Calculations on Pb3HfZrSnO9 in P3m1 with r2SCAN+rVV10 (remark: doubtful: it includes the strain energy of another functional's geometry) yield an energy of formation of -2.48 eV/atom.

Calculations on PtIrGeSi in Pmn2₁, no. 31 with PBEsol yield an energy of formation of -0.62 eV/atom.

Calculations on In₄B₂As₃Sb₃ in C2, no. 5 with PBEsol yield an energy of formation of 0.09 eV/atom.

With PBEsol, we obtain for WMoC in Pna2₁, no. 33 (remark: doubtful: it includes the strain energy of another functional's geometry) an energy of formation of -0.15 eV/atom.

With PBE, we obtain for CuAlTe₂ (copper aluminum telluride) in R3̄m, no. 166 an energy of formation of -0.14 eV/atom.

Calculations on HfNbW₂O₈ in C2/m, no. 12 with MS2 (remark: doubtful: it includes the strain energy of another functional's geometry) yield an energy of formation of -2.40 eV/atom.

With PBE, we obtain for ZrGe2O6 in C222 an energy of formation of -2.14 eV/atom.

With PBE+D3(BJ), we obtain for VSnS₄ in P2/m, no. 10 an energy of formation of -0.64 eV/atom.

Calculations on Sn₅Si₉ in R3m, no. 160 with PBEsol yield an energy of formation of 0.15 eV/atom.

Calculations on Ti₂MoN₃ in P3̄m1, no. 164 with PET-OMat-S (machine-learned potential) yield an energy of formation of -1.25 eV/atom.

With r2SCAN, we obtain for Ni4GeSi3 in Pm (remark: doubtful: it includes the strain energy of another functional's geometry) an energy of formation of -0.41 eV/atom.

With r2SCAN, we obtain for Ag₆ScAl₅O₁₂ in P3̄1m, no. 162 (remark: doubtful: it includes the strain energy of another functional's geometry) an energy of formation of -2.26 eV/atom.

Calculations on ordered HfSe₀.₇₅S₁.₂₅ in Cm, no. 8 (Cm chemical order, 58% hetero-pairs) with PBEsol+D3(BJ) yield an energy of formation of -1.56 eV/atom.

With PET-OMat-S (machine-learned potential), we obtain for B₅AlN₄P₂ in Cm, no. 8 an energy of formation of -0.53 eV/atom.

Calculations on ordered WS₁.₂₅Se₀.₇₅ in Pm, no. 6 (Pm chemical order, 40% hetero-pairs) with PBEsol (remark: doubtful: it includes the strain energy of another functional's geometry) yield an energy of formation of -0.78 eV/atom.

Calculations on Ti₃SiC₄ in P4̄3m, no. 215 with r2SCAN+SOC yield an energy of formation of -0.24 eV/atom.

Calculations on Mg5SSe2Te2 in Imm2 with PBEsol yield an energy of formation of -1.07 eV/atom.

Calculations on PtAuSn₂ in P3̄m1, no. 164 with optB86b-vdW yield an energy of formation of -0.38 eV/atom.

Calculations on TaNb₂N₃ in Immm, no. 71 with PBEsol yield an energy of formation of -1.37 eV/atom.

With r2SCAN, we obtain for NbSiC₂ in Pm, no. 6 an energy of formation of -0.04 eV/atom.

With PET-MAD-S 1.6 (machine-learned potential), we obtain for K₂AgTaS₄ in Fddd, no. 70 an energy of formation of -1.24 eV/atom.

With PBE, we obtain for Ti₂TaCo₃Ge₃ in Amm2, no. 38 an energy of formation of -0.50 eV/atom.

With r2SCAN, we obtain for CdPbZr₂S₆ in Pmm2, no. 25 an energy of formation of -1.15 eV/atom.

Calculations on β-cristobalite silicon dioxide in I4̄2d, no. 122 with PBE+D3(BJ) yield an energy of formation of -2.79 eV/atom. Experiment gives SiO2 (phase not stated) a formation enthalpy of -910 kJ/mol, or -3.14 eV/atom (298 K).

With SevenNet-0 (machine-learned potential), we obtain for K4SnS4 in P-43m an energy of formation of -0.99 eV/atom.

With PBE, we obtain for Pb₂HfSnO₆ in Pmm2, no. 25 an energy of formation of -1.98 eV/atom.

Calculations on ordered Ta₀.₂₅Nb₀.₇₅P in C2, no. 5 with PBEsol yield an energy of formation of -1.09 eV/atom.

Calculations on ordered Ta₀.₂₅Nb₀.₇₅O₂ in Cmmm, no. 65 with r2SCAN (remark: doubtful: this method may have relaxed the cell to another structure than the given one) yield an energy of formation of -2.78 eV/atom.

With PBE, we obtain for Pb3Ge5 in P3m1 an energy of formation of 0.21 eV/atom.

With revPBE, we obtain for GaGeSbSe4 in I-4m2 (remark: doubtful: it includes the strain energy of another functional's geometry) an energy of formation of -0.11 eV/atom.

With PBE, we obtain for Ta₂Nb₂MoC₅ in R3̄m, no. 166 an energy of formation of -0.49 eV/atom.

Calculations on ordered Ge₀.₈₇₅Si₀.₁₂₅ in P3m1, no. 156 with PBEsol yield an energy of formation of 0.01 eV/atom.